Crystal	Symmetry	Case	Functional	Remark	Result
Zr3Ti2VCu2	C2	-	PET-OMat-S (machine-learned potential)	-	formation energy from the elements 0.05 eV atom⁻¹
CdAl2C	P6_3/mmc	-	HSE	doubtful: it includes the strain energy of another functional's geometry	formation energy from the elements 0.03 eV atom⁻¹
AlSe	-	2D sheet, biaxial strain ε_∥ = -1%	r²SCAN	without LO-TO splitting	highest phonon wavenumber at q = 0 (without LO–TO splitting) 465 cm⁻¹
ordered Zr0.5Ti2.5GaO	Amm2	-	optB88-vdW	-	density of states within about 0.2 eV of the Fermi energy 0.653 states/eV per atom
C5H8F4N2O	C2/c	-0.75% isotropic strain within the (001) plane	r2SCAN+rVV10	-	strain energy per atom 0.080 meV per atom; average in-plane stress (tensile positive) -0.231 GPa
CaAuGa6	P4/mmm	at 5 GPa	r²SCAN	-	density of states within about 0.2 eV of the Fermi energy 0.220 states/eV per atom
ordered Pb2SnSe2.5Te0.5	P3m1	-	PET-OMAD-S (machine-learned potential)	-	second-order elastic constant C44 41.57 GPa; ν (Hill average) 0.292; polycrystalline longitudinal elastic wave velocity v_l 3.161 km s⁻¹; polycrystalline shear wave velocity 1.713 km s⁻¹; Debye temperature derived from elastic moduli 186.3 K
Zr8Ir5RhNi2	Cm	-	PET-OMat-S (machine-learned potential)	-	modulus of rigidity (Hill average) 44.48 GPa; VRH-averaged elastic modulus E 122.1 GPa; ν (Hill average) 0.373; polycrystalline longitudinal elastic wave velocity v_l 4.485 km s⁻¹; polycrystalline shear wave velocity 2.020 km s⁻¹; Debye temperature derived from elastic moduli 257.9 K
Fe5Co2	C2/m	-	MACE-MPA-0 (machine-learned potential)	-	formation energy from the elements -0.02 eV atom⁻¹
BaPdRuGe2	I-4m2	-	MACE-MPA-0 (machine-learned potential)	without LO-TO splitting	highest phonon wavenumber at q = 0 (without LO–TO splitting) 224 cm⁻¹
Ti3TaCo4Ga4	Pmm2	-	MACE-MPA-0 (machine-learned potential)	-	modulus of rigidity (Hill average) 44.92 GPa; VRH-averaged elastic modulus E 121.4 GPa; ν (Hill average) 0.352; polycrystalline longitudinal elastic wave velocity v_l 4.845 km s⁻¹; polycrystalline shear wave velocity 2.317 km s⁻¹; Debye temperature derived from elastic moduli 322.8 K
WIr3Co2	C2/m	-	BEEF-vdW	-	calculated bandgap energy 0.00 eV
ordered Si0.5Ge0.5	I-4m2	cell parameters taken from SiSn	r²SCAN	-	avg. NN distance r_NN 2.766 Å; ⟨d⟩ from the Ge site to its 6 NNs 2.860 Å
Au2NiIn	I4/mmm	-	MS1	-	calculated bandgap energy 0.00 eV
ordered Hf0.5Zr1.5NiGeSi	Cm	at 2.5 GPa	GGA-PBEsol	-	density of states within about 0.2 eV of the Fermi energy 0.569 states/eV per atom
Sr2CoZnO2S2	P3m1	-	HSE	-	formation energy from the elements -1.96 eV atom⁻¹